Calculated properties

gas-phase reaction Ni(Me-amd)2 → Ni(CH3NC(CH3)NCH2) + HMe-amd, HMe-amd: N,N'-dimethylacetamidine, Me-amd: N,N'-dimethylacetamidinate
functional: RPBE//PBE0-D3(BJ)
remark: the same calculation in ωB97M-V missed its lab check on main-group barriers; the saddle lies below the separated products; a bond opens before this saddle, over an unknown barrier
activation enthalpy at 298 K (one step): 188.5 kJ/mol

gas-phase conversion of B(CH$_3$)$_3$ to CH$_3$B(CH$_3$)SiH$_3$ via silylation by Si$_2$H$_6$ with release of SiH$_3$CH$_3$
functional: PW6B95-D3(BJ)//ωB97X-D3(BJ)
remark: not checked against measurements
activation enthalpy at 298 K relative to the separated reactants on the singlet surface: 150.8 kJ/mol

gas-phase reaction Ge(OiPr)4 + NH3 → Ge(NH2)(OiPr)3 + iPrOH
functional: PBE0-D3(BJ)
remark: not checked against measurements; the barrier from the reactants' complex may be much higher
ΔH‡ (298 K), one step, relative to separated reactants: 64.5 kJ/mol
single-step activation entropy from isolated reactants at T = 298 K, p = 1 bar: -166 J/(mol K)

gas-phase reaction SbH2Me → SbH + CH4
functional: CCSD(T)//PBE0-D3(BJ)
remark: not checked against measurements; the products need a change of spin
enthalpy of activation at 298 K (one step): 184.2 kJ/mol

Ga(CH$_3$)$_3$ + SiH$_2$Cl$_2$ → Ga(CH$_3$)$_2$Cl + SiH$_2$ClCH$_3$ (gas-phase ligand exchange)
functional: PW6B95-D3(BJ)//ωB97X-D3(BJ)
remark: not checked against measurements
activation enthalpy at 298 K relative to the separated reactants on the singlet surface: 83.7 kJ/mol

the gas-phase reaction As(NMe2)3 + NH3 → As(NH2)(NMe2)2 + HNMe2
functional: r2SCAN-D4//PBE0-D3(BJ)
remark: not checked against measurements; the barrier from the reactants' complex may be much higher
ΔH‡ (298 K), one step, relative to separated reactants: 115.0 kJ/mol

gas-phase abstraction reaction of GaF$_3$ with SiH$_3$ to give GaF$_2$ and SiH$_3$F
functional: PW6B95-D3(BJ)//ωB97X-D3(BJ)
remark: the same calculation in ωB97M-V missed its lab check on activation energies
enthalpic barrier at 298 K from infinitely separated reactants along the doublet reaction path: -47.3 kJ/mol

the gas-phase oxidative addition Ir(CH2CHCH2)(CO)3 + Si2H6 → Ir(CH2CHCH2)(SiH3)2(CO)3
functional: r2SCAN-D4//ωB97X-D3(BJ)
remark: the same calculation in ωB97M-V missed its lab check on activation energies; part of the path wasn't followed, so the barrier may be higher
activation enthalpy at 298 K relative to the separated reactants on the singlet surface: 60.8 kJ/mol